r2SCAN meta-GGA predicts that Na2NpTiS4 (space group P2/m) has an energy separation to the next valence band of the same spin of 0.11 eV.

r2SCAN meta-GGA predicts that La2ZnO4 (space group Pnma) has a modulus of rigidity of 38.9 GPa, an elastic modulus of 103 GPa, a Poisson ratio (ν) of 0.32, a theoretical density of 5.61 g/cm^3, an inverse volume compressibility of 91.4 GPa and a universal anisotropy factor A_U of 0.45.

r2SCAN+rVV10 predicts that OsOF5 (osmium(VII) oxide pentafluoride) (space group Pnma) has an opposite-spin valence band edge below the VBM of 2.04 eV and an opposite-spin conduction band edge above the CBM of 0.02 eV.

r2SCAN meta-GGA predicts that ordered Ge0.0625Si0.9375 (space group P-1) has a stiffness matrix element C24 of -3.3 GPa, a stiffness matrix element C25 of 5.2 GPa, a stiffness matrix element C26 of 6.6 GPa, a stiffness matrix element C34 of 8.2 GPa, a stiffness matrix element C35 of 3.2 GPa and a stiffness matrix element C36 of 4.1 GPa.